{"formula": "m-HfO2", "case": "substitutional Se impurity at the O site (Se_{O}), charge -1, spin 1/2, on the O site with 3 Hf at a mean 2.08 Å, about C1 symmetry, nucleus: Hf with 7 O at 2.05 to 2.24 Å, 3.48 Å from the atom with the most spin", "xc": "PBEsol on HSE06 geometries", "remark": "hardly checked against measurements for such a metal; the orbital term is left out, and may be large; the isotropic part lacks core polarization", "A_iso(¹⁷⁷Hf) [MHz]": 6.36, "¹⁷⁷Hf dipolar HFC A_dip (A∥ = A_iso + 2A_dip) [MHz]": -0.44}